IrLiIn2 (Fm-3m), lattice fixed to that of IrRhIn2 by DFT-PBEsol => electron-phonon coupling constant λ 0.367, electrons' mean free path at 300 K 12.49 nm
Ti2NbV2Fe (C2/m), (100) plane strained biaxially by -3% by hybrid DFT (HSE06) => energy relative to the unstrained cell 26.13 meV/atom, mean in-plane stress, positive in tension -9.703 GPa
GaAl2As3 (C2221) by DFT (LDA) => hole mass (harmonic mean over directions) 0.172 m_e
PbSnO3 (lead metastannate) (R-3), pressurized to 9 GPa by DFT (r2SCAN) => lattice constant a 5.417 Å, lattice constant c 17.22 Å, density 8.512 g/cm³, mean distance to the nearest neighbour 2.087 Å, shortest distance from Sn to its first shell of neighbours 2.037 Å, longest distance from Sn to its first shell of neighbours 2.065 Å [experimental value: PbSnO3 (phase not stated) at ambient pressure: density = 8.1 g/cm³]